With SevenNet-0 (machine-learned potential), we obtain for Lu at the Y position (Lu_Y) (next to 3 Bi, 2 Ga and 10 Y) in Bi3Ga3Y10 (P-62m) (1 out of 20) a substitution energy of 0.2 eV.

Calculations on Sn at the Si position (Sn_Si) in Fe2La2GeSi (P4mm) (1 out of 4) with DFT-r2SCAN yield a lattice constant a of 4.184 Å, a c lattice constant of 7.157 Å, a mean distance between the dopant and its 4 nearest neighbours of 2.584 Å and a relative change in mean atomic volume of 2.459 %.

Calculations on Ni2Co8Fe3 (C2/m) with SevenNet-0 (machine-learned potential) yield a B0 of 156 GPa.

Calculations on Pb at the Hf position (Pb_Hf) (site 1 of 2) in TiHf5N6 (R32) (1 out of 20) with DFT-r2SCAN (remark: doubtful: two programs disagree under PBEsol) yield a substitution energy of 7.2 eV.

With DFT-HSE06, we obtain for Al2In2P3As (P3m1) a computed smallest direct gap of 2.166 eV.

With DFT-r2SCAN, we obtain for the (110) facet of NiPt2Co (P4/mmm) (film thickness 7.5 Å) an average DOS within approximately ±0.2 eV of the Fermi level of 1.037 states/eV per atom, a spin polarization around the Fermi energy of -53.51 % and a largest local magnetic moment (spin contribution) of 2.257 μB.

With DFT-HSE06, we obtain for N at the O position (N_O) (site 1 of 3) in GaYO3 (C2/c) (1 out of 24) a computed max. energy gap near EF of 2.578 eV, a computed gap between the highest occupied and lowest unoccupied levels of 2.578 eV, a net μ_spin per cell of 1 μB and a largest local magnetic moment (spin contribution) of 0.665 μB.

With PBEsol+DMFT, we obtain for vanadium at the Al position (6-fold site) in delta-Al3Pd2 (1 out of 18) a max. long-lived d moment (PM state) of 2.357 μB and a maximum short-time (τ = 0) d-shell moment of 2.727 μB.

Calculations on Pd substituting for Cu in NbIrCu4 (F-43m) (1 in 16) with DFT-PBEsol yield a substitution energy of 0.2 eV.

Calculations on a neutral La vacancy defect (Vac_La) in Ga3Ru2La (P6/mmm) (calculated in a cell of 36 atoms) with WC yield an average DOS within approximately ±0.4 eV of the Fermi level of 0.787 states/eV per atom.

With DFT-r2SCAN, we obtain for a (100) thin film of Sr4Sb2N (~10 Å thick, indexed on the ordered crystal's axes, outermost Sb replaced by As) an average DOS within approximately ±0.2 eV of the Fermi level of 1.042 states/eV per atom.

Calculations on Co4La2SrBaO10 (I4/mmm) with BEEF-vdW (remark: doubtful: it includes the strain energy of another functional's geometry) yield an alloy formation enthalpy from the P4/mmm parent compounds BaLaCo2O5 and SrLaCo2O5 of 3.718 meV/atom.

With DFT-PBEsol, we obtain for the (100) facet of CdPb2S3 (Immm) (film thickness 8.0 Å) a CBM depth below vacuum of 3.4 eV.

With DFT-r2SCAN, we obtain for a neutral O vacancy (site 4 of 4) in K2TiNbO6 (P4mm) (30-atom cell) an average DOS within approximately ±0.4 eV of the Fermi level of 0.025 states/eV per atom, a spin polarization around the Fermi energy of -56.44 %, a net μ_spin per cell of 1 μB and a largest local magnetic moment (spin contribution) of 0.451 μB.

Calculations on a free-standing 2D crystal of 1T-SnSSe (1-layer slab) with r²SCAN+D3(BJ) (remark: doubtful) yield an ionization potential of 6.6 eV.

Calculations on the (110) facet of BiAuPd2 (Fm-3m) (film thickness 4.6 Å) with HISS (remark: doubtful: it includes the strain energy of another functional's geometry) yield a specific surface energy of 0.9 J/m².

Calculations on the (10-10) surface of Co5Pd (P-3m1) (6.6 Å film) with DFT-r2SCAN yield a mean nearest-neighbour distance of 2.411 Å, a film thickness t from the outermost nuclear positions of 5.507 Å and a minimum distance between any two atoms of 2.365 Å.

Calculations on a substitutional Cd atom (Cd_Si) in hexagonal diamond elemental silicon (P63/mmc) (1 out of 48) with DFT (LDA) (remark: doubtful: it includes the strain energy of another functional's geometry) yield a substitution energy of 2.1 eV.

Calculations on the (010) facet of InBa2 (Pnma) (film thickness 8.8 Å) with PET-OMat-S (machine-learned potential) yield a specific surface energy of 0.3 J/m².

Calculations on the (10-11) facet of Al2Mn2V3 (R-3m) (film thickness 3.5 Å) with DFT-r2SCAN (remark: doubtful) yield a specific surface energy of 2.2 J/m².

Calculations on a free-standing 2D crystal of SnTiHfS6 (Cm) (3-layer) with DFT-r2SCAN (remark: doubtful) yield a CBM depth below vacuum of 5.8 eV.

With DFT-HSE06, we obtain for the (11-20) facet of In4PAsSb2 (P3m1) (film thickness 6.6 Å) an ionization potential of 5.4 eV.

Calculations on a (100) thin film of NiRuMo2 (thickness ≈ 8 Å, indexed as {110} in the underlying tetragonal cell, Pt substituted for the outermost Ni) with DFT-PBEsol yield an average DOS within approximately ±0.2 eV of the Fermi level of 0.909 states/eV per atom.

With DFT-r2SCAN, we obtain for Al at the Si position (Al_Si) (site 1 of 2) in WHfSi2C4 (P3m1) (1 out of 8) a substitution energy of 0.3 eV.